a-HfO2 (6.7 OH/nm²), reaction O-H* + CoCp(CO)2 → O-Co(CO)2* + CpH (CoCp(CO)2 = dicarbonyl(cyclopentadienyl)cobalt), A = 1.19 nm², P = 10 Pa | transition-state theory on optB88-vdW//r2SCAN+rVV10 (remark: r2SCAN+rVV10 missed its lab check on sticking probabilities; one patch of a glass that a learned potential made; other bonds change too; the saddle may be that of another motion; with estimated vibrations) | log10 of the rate constant from the adsorbed state in s⁻¹ at 250 °C -3.8
methylated amorphous SiO2 with 2.8 × 10¹⁴ Si-CH3/cm² and 1.4 × 10¹⁴ OH/cm² (SiOCH model), reaction O-H* + Ru(tmm)(CO)3 → O-Ru(CO)3(tmm·H)* (Ru(tmm)(CO)3 = tricarbonyl(trimethylenemethane)ruthenium) at a full inhibitor layer of 1,3-diisopropylimidazol-2-ylidene (bound by IiPr + H* → C9H17N2*; 0.7 per nm²), A = 1.45 nm², P = 10 Pa | transition-state theory on optB88-vdW//r2SCAN+rVV10 (remark: not checked against measurements; one patch of a glass that a learned potential made; the slab may have a lower form; with estimated vibrations) | log10 of the rate constant from the adsorbed state in s⁻¹ at 250 °C -12.1
clean TiN(100) surface, reaction [C4H10Si]H* + Ru(EtCp)2 → [C4H10Si]Ru(EtCp)* + EtCpH (Ru(EtCp)2 = bis(ethylcyclopentadienyl)ruthenium) at a full inhibitor layer of butylsilane (bound by SiH3(nBu) → SiC4H11* + ½ H2; 5.6 per nm²), A = 1.78 nm², P = 10 Pa | transition-state theory on optB88-vdW//r2SCAN+rVV10 (remark: not checked against measurements; from a constrained structure, not a true saddle; other bonds change too; with estimated vibrations) | log10 of the rate constant from the adsorbed state in s⁻¹ at 250 °C -60.5
clean (110) surface of tungsten, reaction AlEt3 → AlEt2* + Et* (AlEt3 = triethylaluminium) at a full inhibitor layer of aniline (bound by aniline → C6H6N* + ½ H2; 2.7 per nm²), A = 1.48 nm², P = 10 Pa | transition-state theory on rev-vdW-DF2//r2SCAN+rVV10 (remark: not checked against measurements; an unconfirmed saddle; with estimated vibrations) | log10 of the rate constant from the adsorbed state in s⁻¹ at 250 °C -9.3